First-principles data

## Na3LiS4 (P-3m1), (0001) in-plane biaxial strain of +2.4%
vdW-DF-cx results
remark: doubtful
harmonic mean of the directional hole effective masses: 1.136 mₑ

## rock salt LaN, +3% [110]/[001] shear strain
WC results
strain energy Es: 3.599 meV per atom
shear stress: 2.109 GPa

## Ga3Al2Sb5 (Imm2)
PET-MAD-S 1.6 (machine-learned potential) results
formation energy: -0.24 eV atom⁻¹

## Sc2SeTe2, two-dimensional structure, uniaxial strain of +3% in the sheet plane, transverse to the shortest primitive vector
optB88-vdW results
harmonic mean of the directional hole effective masses: 0.194 mₑ
strain energy Es: 5.999 meV per atom
uniaxial stress (tension positive): 2.217 N/m

## Ti4InAlN2 (P-6m2), +1.2% biaxial strain in the (11-20) plane
LDA results
D(E) averaged from about 0.2 eV below to about 0.2 eV above EF: 0.493 states/eV per atom

## Pb3Zr2SnO9 (P4mm)
PBEsol results
harmonic mean of the directional hole effective masses: 0.778 mₑ

## Ni3Al2 (P4/mmm), +1.5% biaxial strain in the (001) plane
PBEsol results
lattice strain Δd/d0 of the (001) planes: -1.803 %

## KNbO3 (P4mm)
GW (G₀W₀@LDA) results
computed direct band gap: 3.802 eV

## BaCuCoAs2 (F222)
PBEsol results
formation energy: -0.54 eV atom⁻¹

## Sc3Al2N5 (R-3m), +3% [1-100]/[0001] shear strain
PBEsol results
mean NN distance: 2.104 Å
smallest first-neighbour distance of aluminum: 2.056 Å
d_max from Al to its first coordination shell: 2.117 Å

## Hf2Ti2N3 (R3m)
PBEsol results
volume: 11.7 Å³ per atom

## HfSiO4 (Cmmm), -3% biaxial strain in the (001) plane
PBE results
lowest zone-center optical phonon frequency (negative if imaginary): 110.2 cm-1

## Fe2SbTe (P-6m2), +0.8% uniaxial strain along [0001]
PBEsol results
volume: 16.9 Å³ per atom

## ZrWN2 (Pmm2)
PBE results
D(E) averaged from about 0.2 eV below to about 0.2 eV above EF: 0.080 states/eV per atom

## BaBiO2Cl (Cmcm), lattice fixed to that of PbBiO2Cl
PET-MAD-S 1.6 (machine-learned potential) results
remark: without LO-TO splitting
highest-frequency Γ mode without LO–TO splitting: 586 cm-1

## Mn2Ir4HgGe (R-3m), (0001) in-plane biaxial strain of -3%
PET-OMat-S (machine-learned potential) results
volume: 14.7 Å³ per atom

## FeNiP2Br2 (Pm)
PBEsol results
D(E) averaged from about 0.2 eV below to about 0.2 eV above EF: 0.527 states/eV per atom

## Cs2AgBiBr6 (Fm-3m), -2.25% uniaxial strain along [111]
HSE06@PBE results
computed energy band gap: 2.00 eV
expt.: unstrained Cs2AgBiBr6 (double perovskite, Fm-3m): band gap = 2.19 eV

## Ti3NiSi4 (Pm)
r2SCAN results
D(E) averaged from about 0.2 eV below to about 0.2 eV above EF: 0.440 states/eV per atom

## Ge3Hf3N8 (R3)
PBEsol results
harmonic mean of the directional hole effective masses: 1.287 mₑ

## Sc4GaAl3N8 (Pm)
PBEsol results
a-axis lattice constant: 6.066 Å
b: 3.052 Å
lattice parameter c: 9.144 Å
theoretical density: 4.593 g/cm^3
mean NN distance: 2.078 Å
β (conventional cell): 109.1 degrees

## ScGa2AlO6 (R3), (0001) in-plane biaxial strain of -1.5%
MS2 results
me*: 0.37 mₑ

## WMoSe4, two-dimensional structure, in-plane εxx = εyy = +2.4%
PBEsol results
electron affinity: 4.01 eV

## RbK2Mn2F7 (I4/mmm), (001) in-plane biaxial strain of +0.5%
PBE0 results
remark: not the ground state
computed energy band gap: 4.90 eV

## O3-NaCoO2 (R-3m)
MACE-MPA-0+D3(BJ) (machine-learned potential) results
single-crystal elastic constant C44: 60.40 GPa

## Ga3AlSbPAs2 (Pm), (001) in-plane biaxial strain of -1.5%
GFN1-xTB (tight binding) results
volume: 23.7 Å³ per atom

## In3Ga3PSb5 (Cm)
PET-OMAD-S (machine-learned potential) results
lowest zone-center optical phonon frequency (negative if imaginary): 33.42 cm-1

## NiCuIn2 (P2/m)
LDA results
volume: 16.9 Å³ per atom

## Pt2Ge (P63/mmc)
PW91 results
remark: doubtful: the k-mesh, or the interpolation on it, may be too coarse
D(E) averaged from about 0.2 eV below to about 0.2 eV above EF: 0.524 states/eV per atom

## SnSi7 (P-4m2), lattice fixed to that of GeSi7
r2SCAN results
computed direct band gap: 0.388 eV

## Eu2OTe (R-3m), under uniaxial strain of +1.6% in the [11-20] direction
PBE results
net spin moment: 3.50 μB per atom

## CoPdGe (P4/nmm), on the lattice of TiPdGe
PBEsol results
D(E) averaged from about 0.2 eV below to about 0.2 eV above EF: 1.061 states/eV per atom
spin polarisation of the electronic states near the Fermi level: -72.79 %
largest local spin magnetic moment μ_spin: 0.793 μB